{"compound": "Pbcn-phase HfO₂ with In substituting 6.25% of the cations, compensated by O vacancies at 1.56% of O sites", "system": "stress-free, one quasi-random Hf30In2O63 cell", "method": "r²SCAN+rVV10", "average effective coordination number of In": 5.4, "mean bond distance of In to its bonded neighbours [Å]": 2.132, "average effective coordination number of Hf": 5.8, "mean bond distance of Hf to its bonded neighbours [Å]": 2.078, "average effective coordination number of O": 2.9, "mean bond distance of O to its bonded neighbours [Å]": 2.081}
{"compound": "polar orthorhombic (Pca21) ZrO2 with In on 6.25% of the cation sites and Nb on 6.25% of the cation sites", "system": "stress-free, one quasi-random Zr28In2Nb2O64 cell", "method": "r²SCAN+rVV10", "average effective coordination number of In": 6.5, "mean bond distance of In to its bonded neighbours [Å]": 2.195, "average effective coordination number of Zr": 6.7, "mean bond distance of Zr to its bonded neighbours [Å]": 2.145, "average effective coordination number of Nb": 6.4, "mean bond distance of Nb to its bonded neighbours [Å]": 2.043}
{"compound": "In-doped, O-deficient tetragonal ZrO₂ (P42/nmc) with In on 12.5% of cation sites and compensating vacancies on 3.12% of O sites", "system": "stress-free, one quasi-random Zr28In4O62 cell", "method": "r²SCAN+rVV10", "average effective coordination number of In": 6.1, "mean bond distance of In to its bonded neighbours [Å]": 2.193, "average effective coordination number of Zr": 6.7, "mean bond distance of Zr to its bonded neighbours [Å]": 2.156, "average effective coordination number of O": 3.4, "mean bond distance of O to its bonded neighbours [Å]": 2.159}
{"compound": "antipolar Pbca phase of ZrO₂ with In and Ta substituted on 12.5% and 12.5% of the cation sites, respectively", "system": "stress-free, one quasi-random Zr24In4Ta4O64 cell", "method": "r²SCAN+rVV10", "average effective coordination number of In": 6.8, "mean bond distance of In to its bonded neighbours [Å]": 2.205, "average effective coordination number of Zr": 6.8, "mean bond distance of Zr to its bonded neighbours [Å]": 2.147, "average effective coordination number of Ta": 6.7, "mean bond distance of Ta to its bonded neighbours [Å]": 2.048}
{"compound": "defective SrTiO₃ in the perovskite structure with 1 O vacancy and 2 Ti-site In per 4 f.u.", "system": "lowest arrangement found, stress-free, space group Cm", "method": "r²SCAN+rVV10", "remark": "not checked against measurements", "effective CN of In atoms": 5, "maximum displacement d_max of In from its ideal site [Å]": 0.25, "average Ti–ligand bond length [Å]": 1.883, "min. Ti bond length [Å]": 1.810, "effective CN of Ti atoms": 4.6, "maximum displacement d_max of Ti from its ideal site [Å]": 0.27}
{"compound": "O-deficient, In-doped monoclinic HfO₂ (P21/c), 6.25% of cation sites holding In and 1.56% of O sites empty for charge neutrality", "system": "clamped to the polar phase's (111) plane at +2% biaxial strain, in its own lowest orientation, one quasi-random Hf30In2O63 cell", "method": "r²SCAN+rVV10", "average effective coordination number of In": 6.0, "mean bond distance of In to its bonded neighbours [Å]": 2.167, "average effective coordination number of Hf": 6.6, "mean bond distance of Hf to its bonded neighbours [Å]": 2.121, "average effective coordination number of O": 3.4, "mean bond distance of O to its bonded neighbours [Å]": 2.121}